Simulation summary

Q: What does PBEsol give for Mn substituting for Ir (site 3 of 3) in Ca2Ir4NiP3 in P-4m2 (1 in 12) (remark: doubtful: it relaxed to a cell whose proportions differ from the given one's by over 8%)?
A: The substitution energy is 0.54 eV.

Task: estimate the PET-MAD-S 1.6 (machine-learned potential) result for Ag2Bi2LiSc in No. 12 (remark: doubtful: the cell and its end members may not have kept one structure).
Answer: formation energy referenced to the P-3m1 phases of Li3ScBi2 and Ag3ScBi2 -22.66 meV atom⁻¹

Task: estimate the HISS result for C substituting for P (4-fold site) in RbKAuP in Amm2 (1 in 8).
Answer: computed width of the largest electronic gap close to E_F 1.203 eV, computed HOMO-LUMO gap 1.203 eV, total spin moment per cell 1 Bohr magnetons and highest spin moment of any atom 0.421 Bohr magnetons

Q: What does TM give for the (100) surface plane of BiPO4 (bismuth(III) phosphate) in No. 63 (3.5 Å thick layer) (remark: doubtful: it includes the strain energy of another functional's geometry)?
A: The surface energy per unit area is 0.51 J/m².

Q: What does HSE06 give for the (11-20) surface of KLiS in P63/mmc (8.3 Å film)?
A: The computed energy band gap is 3.31 eV.

Task: estimate the PET-OMat-S+D3(BJ) (machine-learned potential) result for KGeH3 (potassium germyl) in No. 11.
Answer: arithmetic mean of the Voigt and Reuss shear moduli 8.26 GPa, E_VRH 20.22 GPa, Poisson's ratio (Hill) 0.224, longitudinal sound velocity v_l (polycrystalline) 3.132 km/s, transverse acoustic velocity v_T in polycrystalline form 1.868 km/s and Debye temperature from elastic constants 243.8 K

Q: What does SOGGA give for the v_C^{0} defect (next to 3 Mo and 1 Si) in C3MoSi2 in No. 186 (48-atom supercell)?
A: The density of states within about 0.4 eV of the Fermi energy is 0.333 states/eV per atom.

Task: estimate the HSE06 result for a neutral In-on-Sn antisite in Rh6In3B2Sn2 in P-62m (26-atom cell, from the pure elements) (remark: doubtful: it includes the strain energy of another functional's geometry).
Answer: E_form 0.32 eV

Task: estimate the HSE03 result for CoGaRuZr in No. 216.
Answer: density of states within about 0.4 eV of the Fermi energy 0.086 states/eV per atom

Task: estimate the PBEsol result for the Be_Pd defect (site 1 of 3) in PdSe (palladium(II) selenide) in No. 84 (1 out of 16).
Answer: substitution energy 0.18 eV

Task: estimate the r²SCAN+SOC result for the (001) surface plane of In2IrSr in No. 63 (12.1 Å thick layer).
Answer: vacuum work function 3.82 eV

Task: estimate the HSE06 result for the (110) surface plane of C2Nb5 in No. 15 (10.0 Å thick layer) (remark: doubtful: it includes the strain energy of another functional's geometry).
Answer: surface energy per unit area 2.90 J/m²